With r2SCAN+rVV10, we obtain for tetragonal P42/nmc HfO₂ with Sc substituting 6.25% of the cation sites and charge-compensating vacancies on 1.56% of the O sites (clamped to the polar phase's (111) plane at +1% biaxial strain, in its own lowest orientation, one quasi-random Hf30Sc2O63 cell) (remark: not checked against measurements; the tetragonal cell is distorted, and is tetragonal only on average) a mean optical permittivity of 4.69.
Calculations on monoclinic (P21/c) HfO2 with Al on 12.5% of the cation sites, Ge on 6.25% of the cation sites and compensating vacancies on 3.12% of the O sites (stress-free, one quasi-random Hf26Al4Ge2O62 cell) with r2SCAN+rVV10 (remark: not checked against measurements) yield a mean optical permittivity of 4.34.
Calculations on tetragonal (P42/nmc) HfO2 with Be on 6.25% of the cation sites and compensating vacancies on 3.12% of the O sites (stress-free, one quasi-random Hf30Be2O62 cell) with r²SCAN (remark: not checked against measurements; the tetragonal cell is distorted, and is tetragonal only on average) yield a mean optical permittivity of 4.57.
Calculations on tetragonal P42/nmc ZrO₂ with Lu substituting 6.25% of the cation sites and charge-compensating vacancies on 1.56% of the O sites (clamped to the polar phase's (111) plane at +2% biaxial strain, in its own lowest orientation, one quasi-random Zr30Lu2O63 cell) with GGA-PBEsol (remark: not checked against measurements; the tetragonal cell is distorted, and is tetragonal only on average) yield a mean optical permittivity of 5.42.
Calculations on the monoclinic polymorph of HfO₂ (P21/c) with 50% overall cation-site Zr occupancy built up by filling adjacent cation layers in turn parallel to the bc plane of the polar phase (stress-free, Hf16Zr16O64 cell) with LDA (remark: not checked against measurements) yield a mean optical permittivity of 5.14.
With LDA, we obtain for tetragonal (P42/nmc) ZrO₂ doped with 6.25 at.% Ge (cation basis) (stress-free, one quasi-random Zr30Ge2O64 cell) (remark: not checked against measurements) a mean optical permittivity of 5.52.
With r2SCAN+rVV10, we obtain for tetragonal P42/nmc Hf₀.₅Zr₀.₅O₂ with Zn substituting 6.25% of the cation sites and charge-compensating vacancies on 3.12% of the O sites (stress-free, one quasi-random Hf15Zr15Zn2O62 cell) (remark: not checked against measurements) a mean optical permittivity of 4.84.
Calculations on polar orthorhombic (Pca21) ZrO2 with Y on 12.5% of the cation sites, Ti on 6.25% of the cation sites and compensating vacancies on 3.12% of the O sites (stress-free, one quasi-random Zr26Y4Ti2O62 cell) with r2SCAN+rVV10 (remark: not checked against measurements; the polar phase is strongly distorted) yield a mean optical permittivity of 4.96.
Calculations on polar orthorhombic (Pca21) ZrO2 with Co on 3.12% of the cation sites and compensating vacancies on 1.56% of the O sites (stress-free, one quasi-random Zr31CoO63 cell) with LDA (remark: not checked against measurements; the gap is narrow, which makes responses unsure) yield a mean optical permittivity of 5.54.
Calculations on (Al,Si):HfO₂, tetragonal P42/nmc, 6.25% Al plus 3.12% Si cation-site substitution with compensating vacancies on 1.56% of O sites (stress-free, one quasi-random Hf29Al2SiO63 cell) with HSE06 (remark: not checked against measurements; the tetragonal cell is distorted, and is tetragonal only on average) yield a mean optical permittivity of 4.28.
With LDA, we obtain for ZrO₂ in the tetragonal P42/nmc phase with 12.5% yttrium and 6.25% molybdenum substitution on the cation sublattice (stress-free, one quasi-random Zr26Y4Mo2O64 cell) (remark: not checked against measurements) a mean optical permittivity of 5.59.
Calculations on HfO₂ in the tetragonal P42/nmc phase with 6.25% aluminum and 6.25% niobium substitution on the cation sublattice (clamped to the polar phase's (001) plane at +2% biaxial strain, in its own lowest orientation, one quasi-random Hf28Al2Nb2O64 cell) with GGA-PBEsol (remark: not checked against measurements; the tetragonal cell is distorted, and is tetragonal only on average) yield a mean optical permittivity of 5.00.